1. AlCpCl2 adsorbed on Al-terminated D023-ZrAl3(110): optB88-vdW//rev-vdW-DF2 (remark: the same calculation in rev-vdW-DF2 missed its lab check on binding energies) harmonic Gibbs free energy of adsorption at 10 Pa and 200 °C -0.98 eV, harmonic Gibbs free energy of adsorption at 10 Pa and 300 °C -0.71 eV, harmonic Gibbs free energy of adsorption at 10 Pa and 400 °C -0.44 eV
2. W_6 on a bare (110)-oriented rutile TiO₂ substrate, lowest-energy structure found, unreacted with the surface: HSE06+D3(BJ)//r2SCAN+rVV10 (remark: the same calculation in r2SCAN+rVV10 missed its lab check; the program warned about an electronic state; depends on the slab's thickness) energy released per atom on forming the adsorbed cluster from free gas-phase atoms (positive if exothermic) 5.66 eV
3. HfO2 on Si(001), Si atom (bonded to 2 O at 1.63 to 1.64 Å and 2 Si at 2.33 Å; bonded to the added O; 0.6 Å into the Si from the interface) at a Si dangling bond (backed by two Si and one O) with added OH (charge 0; 0.4 Å into the amorphous HfO2 from the interface) in a stack: HSE06 ΔSCF (remark: atoms' shifts narrowly missed their lab check; one small model of the interface; the frozen core made Si's shifts 12% too large in test molecules) Si 2p core-level shift relative to the same atom in the defect-free structure 0.43 eV
4. dicobalt hexacarbonyl tert-butylacetylene adsorbed on bare InP(110), coverage 0.68 per nm², intact: RPBE-D3//r2SCAN+rVV10 (remark: the same calculation in r2SCAN+rVV10 missed its lab check) adsorption energy E_ads (negative = exothermic) -0.63 eV
5. InAl3P4 (P-43m), vanadium (V, which isn't a vacancy) on Al's site, an ordered alloy: DD-RSH-CAM (remark: this method missed its lab check on levels) E_ZPL (hole capture, initial charge -1) 1.76 eV, lattice reorganization energy λ (h⁺ capture, initial q = -1) 0.24 eV, mean phonon energy ħω for hole capture at q = -1 38 meV, lower-bound Huang-Rhys factor for capture of a hole by the defect with charge -1 6.3, classical barrier for nonradiative hole capture in charge state -1 2.39 eV, luminescence band maximum for radiative capture of a hole by the defect with charge -1 1.52 eV
6. bare θ-TaN(0001), ending in Ta, C atom (in C4H12NSi; bonded to 3 H and N; C-N 1.47 Å) of reacted SiMe2(NMe2)2 (split into C4H12NSi (on Ta) and C2H6N (on Ta)), areal coverage of 1.12 per square nanometer: r2SCAN ΔSCF on r2SCAN+rVV10 geometries (remark: its lab check passed, but had no case like this; the surface is metastable, as it has a lower form; other products may be lower) EB(C 1s) (EF = 0, calibrated to one experimental line) 285.59 eV
7. gas-phase oxidative addition Ru(cymene) + H2S → RuH(cymene)(SH), cymene: p-cymene: ωB97X-D3(BJ) (ωB97X-V for some structures) (remark: spin-contaminated) entropy of activation at 298 K and 1 bar (singlet pathway, from separated reactants) -151.6 J/(mol K), ZPE contribution to ΔH‡ relative to the separated reactants on the singlet surface 4.3 kJ/mol
8. monoclinic hafnium oxide (P2₁/c), (Zr_{Hf}–Ta_{Hf}) defect complex, charge 0, spin 1/2, about C1 symmetry, nucleus: Ta with 7 O at 2.01 to 2.23 Å, part of the defect and with the most spin: DFT-HSE06 (remark: transition-metal guests' couplings missed their lab check; the orbital term is left out, and may be large; the isotropic part lacks core polarization; in a test radical the isotropic part was over 25% off the all-electron value) axial component b of the ¹⁸¹Ta hyperfine tensor (A∥ = A_iso + 2b) 82.5 MHz
9. cyclo[CH₂CH₂CH₂CH₂CH₂](ads) on Pt(111): rev-vdW-DF2 ZPE change on adsorption -0.07 eV, net charge of the adsorbed species by Bader analysis 0.09 e, ΔΦ upon adsorption (1 adsorbate per 1.29 nm²) -0.57 eV, top harmonic vibrational frequency of the adsorbed species 2998 cm-1
10. elementary step *SiI₃CH₃ → *SiI₂CH₃ + *I over Sc/Si-terminated ScSi(010) (lattice parameters ordered c < a < b): harmonic transition-state theory on optB88-vdW//rev-vdW-DF2 (remark: the same calculation in rev-vdW-DF2 missed its lab check on barriers; it probably has a faster way to split; an earlier saddle may be higher; a reactant or product has no intact minimum) log10 of the reverse rate constant in s⁻¹ at 300 °C, per site at unit coverages -1.9
11. InAl7N8 (Cm), Ir on In's site, an ordered alloy, with the pure elements as reservoirs: rev-vdW-DF2 with HSE06 band edges (remark: not checked against measurements) formation energy ΔEf with the Fermi level at the center of the bandgap 3.72 eV, thermodynamically stable charge state at EF = E_VBM + Eg/2 1 e
12. hexagonal GaN (gallium nitride) (P6₃mc), cleavage along a (10-10) plane doped with Y at Ga sites, WZ structure, 1 Y per 4 primitive 2D cells (1.51 per nm²), cell charge q = 0, cut where the layer spacing is 1.84 Å, Ga and N outermost on each face, Y on the cleaved face after relaxation: DFT-r2SCAN (remark: may be a surface state) energy to raise an electron from the highest filled state to the vacuum level at the face with Y 4.49 eV
13. amorphous In-Ga oxide (In:Ga = 1:1), O atom (neighbours Ga at 2.00 Å (which has 5 O), In at 2.09 Å (5 O), In at 2.13 Å (6 O)), defect-free, quenched sample 7, 1 eV broadening, energy scale calibrated to ZnO's measured peak: r2SCAN with half a core hole (remark: such values missed their lab check; a learned potential made the glass) O K-edge XANES onset energy at σ = 0.25 Mb 531.50 eV, E_centroid (O K-edge XAS, 528–548 eV) 538.63 eV, X-ray absorption peak energy Ep (O K edge, 1st of 3 peaks) 533.4 eV, energy of the 2nd of 3 peaks in the O K-edge XANES 535.2 eV, energy of the 3rd of 3 peaks in the O K-edge XAS spectrum 538.1 eV
14. the gas-phase abstraction RuH2(PF3)4 + H → RuH(PF3)4 + H2: ωB97X-D3(BJ) charge on Ru in the first product from Hirshfeld population analysis -0.03 e, internuclear distance R(H–H) of the bond created in the second product 0.76 angstrom, MBO of the newly formed H–H bond in the second product 1.00
15. amorphous In-Ga oxide (In:Ga = 2:1), O atom (of a hydroxyl; neighbours Ga at 1.95 Å (which has 5 O), Ga at 2.03 Å (6 O), In at 2.32 Å (5 O); H at 0.994 Å; 0.99 Å from the defect) at interstitial H (charge +1; as a hydroxyl; nearest metals Ga at 2.5 Å, Ga at 2.6 Å, Ga at 2.6 Å, In at 2.8 Å and In at 2.9 Å), 1 eV broadening, energy scale calibrated to ZnO's measured peak: LAK with a full core hole on r2SCAN geometries (remark: not checked against measurements; a learned potential made the glass) O K-edge absorption cross section at the 1st of 3 peaks 1.28 Mb, peak absorption cross section at the oxygen K edge (2nd peak out of 3) 1.00 Mb, σ_peak (O K-edge XAS, peak 3 of 3) 0.99 Mb
16. gas-phase ligand exchange Cu(P(CH3)3)(acac) + SiH3N(CH3)2 → Cu(N(CH3)2)(P(CH3)3) + SiH3OC(CH3)(CHC(CH3)(O)), acac: acetylacetonate: ωB97X-D3(BJ) length of the new copper–nitrogen bond in the first reaction product 1.83 angstrom, MBO(Cu–N) for the new bond in the first product 0.92, charge on Cu in the first product from Hirshfeld population analysis 0.23 e
17. a-GaZnO (Ga:Zn = 1:5), O atom (bonded to 4 Zn; 2.95 Å from the defect) at an O vacancy with one H 2.1 Å away (charge -1; as H on metal; the missing O was bonded to 1 Ga and 2 Zn; the metals nearest to the vacant site are Ga at 1.4 Å, Zn at 1.7 Å, Zn at 1.7 Å, Zn at 2.9 Å and Ga at 3.2 Å): DFT-r2SCAN (remark: such values missed their lab check; a learned potential made the glass; metals trap two of the electrons, and in HSE06 such forms are almost never as stable as charge +1) nuclear quadrupole coupling constant C_Q of ¹⁷O 3.05 MHz, ηQ 0.42
18. formation of MoN(PF₃)* and H* from Mo(NH)(PF₃)* on the Mo/N-terminated β-Mo₂N(001) slab: r2SCAN+rVV10//rev-vdW-DF2 (remark: the same calculation in rev-vdW-DF2 missed its lab check) activation energy from the adsorbed reactant 1.48 eV
19. α-Al2O3 (R-3c), Hf on Al's site next to interstitial H, charge -1, spin 1/2, about C1 symmetry, nucleus: Al with 6 O at 1.83 to 2.00 Å, 2.89 Å from the atom with the most spin: DFT-HSE06 aluminum-27 nuclear quadrupole coupling eQV_zz/h -4.75 MHz, quadrupolar asymmetry parameter ηQ 0.38, Voronoi spin population of the atom 0.006 electrons, spin-up minus spin-down s occupation in the atom's PAW sphere 0.002 electrons, d-projected spin magnetization within the atom's PAW sphere 0.002 electrons
20. the aqueous cleavage of the Si-N bond of Si(OSiH3)2(NH2)-NHSiH3 (a cluster model of silicon oxynitride) by HF with HCl, 3 further explicit waters, etchant at 1 mol/L, its parts already together, associative path: ωB97M-V/C-PCM//B3LYP-D4 (remark: this method missed its lab check) ΔGRC relative to isolated reactants (T = 25 °C) -24.9 kJ/mol, first transition-state free energy with respect to infinitely separated reactants (silicon–fluorine bond formation and hydrogen transfer, 25 °C) -6.0 kJ/mol, G(first intermediate, adduct) − G(separated reactants) at 25 °C -34.8 kJ/mol, ΔG‡(TS2, H transfer) measured from the separated reactants at 25 °C -41.4 kJ/mol, ΔG(separated reactants → adduct Int2) at 25 °C -61.4 kJ/mol, Gibbs energy ΔG of transition state 3 (silicon–oxygen bond formation) at 25 °C with respect to the reactants at infinite separation -48.1 kJ/mol
21. an intermediate of the gas-phase ligand exchange Ta(N(CH3)2)5 + SiH2Cl2 → Ta(N(CH3)2)4Cl + SiH2ClN(CH3)2, singlet, with both the old and the new bonds: ωB97M-V//ωB97X-D3(BJ) (remark: not checked against measurements) enthalpy at 298 K with respect to the infinitely separated reactants -24.9 kJ/mol
22. RhCl(CO) adsorbed on the mixed aluminum/rhodium-terminated (110) face of RhAl already covered with 4.0 chlorine atoms per square nanometer, surface cell area 1.01 nm²: RPBE//rev-vdW-DF2 (remark: the same calculation in rev-vdW-DF2 missed its lab check on clean surfaces; the layer rearranges into a higher form than its reference, and a lower one may exist) formation energy with Rh(s), CH₄(g), H₂O(g), HCl(g) and H₂(g) as reference species 1.08 eV, adsorption energy difference from the bare surface (positive if weaker) 0.33 eV
23. tetragonal AlTiN₂ (I4₁/amd), Cᵢ center, lowest-energy site, kick-out configuration with C on the N site, C coordinated by 1 N, host N displaced from lattice sites: DFT-r2SCAN shortest carbon-nitrogen distance 1.36 angstrom, off-centre distance of carbon from the closest ideal nitrogen site (vacated) 0.62 angstrom
24. unpassivated (0001) face of hexagonal La₂O₃, ordered monolayer of the carboxylic acid C7H6O2 (R-COOH → RCOO* + H*, R = phenyl, H* on a surface anion), packing density 2.99 molecules/nm², 2 per supercell: optB88-vdW on rev-vdW-DF2 geometries (remark: not checked against measurements; includes a rearrangement of the surface) reaction energy per molecule relative to the uncoated surface and gas-phase molecules (negative = favorable) -2.43 eV